First-principles data

C14 TiZn2 in P63/mmc, (10-10) surface, 4.3 Å film by DFT (PBEsol) → magnetization M 0.38 μB per atom
FePtPd6Ni8 in Cmmm by r2SCAN meta-GGA → magnetization M 0.78 μB per atom
intermetallic CoNi4 in #87, (001) surface, 5.2 Å film by mBEEF → magnetization M 1.04 μB per atom
intermetallic Pd5Ni7, (100) slab, about 12 Å thick ({10-12} on the underlying hexagonal axes), with Fe for the outermost Pd by r2SCAN meta-GGA → magnetization M 0.85 μB per atom